Simulation summary

Task: estimate the LDA result for CoNiSi4 (100) [Pmmn] (5.7 Å film).
Answer: density of states within about 0.2 eV of the Fermi energy 0.490 states/eV per atom

Task: estimate the GGA-PBE result for the (110) surface plane of niobium monophosphide (NbP) [I4_1md] (8.2 Å film).
Answer: E_vac − E_VBM 3.93 eV

Task: estimate the GGA-PBEsol result for the Cl_Se defect (site 2 of 2) in Mg2MnSe3 [C2/m] (1 in 18) (remark: doubtful).
Answer: total spin moment per cell 0.003 μ_B and largest local magnetic moment (spin contribution) 4.175 μ_B

Task: estimate the rVV10 result for the V_Se⁰ defect (next to 3 Hf) in HfWS2Se2 [P3m1] (24-atom cell, from the pure elements).
Answer: formation energy 1.85 eV